First-principles data

r2SCAN ΔSCF run on amorphous InGaZnO4 of low density (5.24 g/cm³), Ga atom (neighbours O at 1.82, 1.83 and 1.86 Å; H at 1.62 Å; nearest metal Ga at 3.06 Å; 1.62 Å from the defect) at an O vacancy holding two H (charge +2; as one H on metal and a hydroxyl; the missing O was bonded to 2 In and 1 Ga; nearest metals Ga at 1.8 Å, In at 2.3 Å, In at 2.4 Å, Ga at 3.2 Å and In at 3.4 Å) (remark: not checked against measurements; a learned potential made the glass; without the cell's charged background, about 0.2 eV higher per unit of positive charge) finished: Ga 2p core-level shift (CLS) from the mean Ga binding energy in the pristine film = 0.44 eV